Calculated properties

Calculations on a crystalline ScWN2 gate electrode on HfO2 with r2SCAN meta-GGA (remark: a learned potential made the glass) yield a Φm of the separated electrode of 2.777 eV and a W_sep (unrelaxed) of 2.606 J m⁻². With r2SCAN meta-GGA, we obtain for a crystalline MoTaC2 gate electrode on Al2O3, with 2 O/nm² at the interface (remark: a learned potential made the glass) a Φm of the separated electrode of 5.551 eV and a W_sep (unrelaxed) of 2.326 J m⁻². With r2SCAN meta-GGA, we obtain for an OsRu gate electrode on ZrO2 (remark: a learned potential made the glass) a Φm of the separated electrode of 4.665 eV and a W_sep (unrelaxed) of 2.411 J m⁻². With r2SCAN meta-GGA, we obtain for a crystalline Ir3Ag gate electrode on HfSiO4, with 2 O/nm² at the interface (remark: a learned potential made the glass) a Φm of the separated electrode of 5.440 eV and a W_sep (unrelaxed) of 0.946 J m⁻². With r2SCAN meta-GGA, we obtain for a V3Si gate electrode on ZrO2 (remark: a learned potential made the glass) a Φm of the separated electrode of 3.751 eV and a W_sep (unrelaxed) of 3.052 J m⁻². Calculations on a crystalline IrRe gate electrode on Al2O3 with r2SCAN meta-GGA (remark: a learned potential made the glass) yield a Φm of the separated electrode of 5.270 eV and a W_sep (unrelaxed) of 1.744 J m⁻². With r2SCAN meta-GGA, we obtain for a FeMg gate electrode on Al2O3 (remark: a learned potential made the glass) a Φm of the separated electrode of 3.451 eV and a W_sep (unrelaxed) of 1.482 J m⁻². Calculations on a largely disordered SrTi gate electrode on Al2O3, with 7 O/nm² at the interface with r2SCAN meta-GGA (remark: a learned potential made the glass) yield a Φm of the separated electrode of 2.880 eV.